Calculated properties

| formula | symmetry | theory | wavelength of the dip in R(λ) [nm] | reflectance at the dip minimum [%] |
|---|---|---|---|---|
| Zn8ScY3 | R3m | r²SCAN | 430 | 37 |
| AuAgTa | P4/nmm | r²SCAN | 560 | 59 |
| ZnGa8Al6 | P-3 | r²SCAN | 510 | 80 |
| PdCa2Si | R3m | r²SCAN+rVV10 | 480 | 34 |
| Ir2RuW3 | P4/mmm | r²SCAN | 610 | 56 |
| YAu2ZnAl | I-4m2 | r²SCAN | 480 | 46 |
| ScMg2Ru | Immm | r²SCAN | 570 | 55 |
| Sc2SiAs | Cmcm | r²SCAN | 660 | 39 |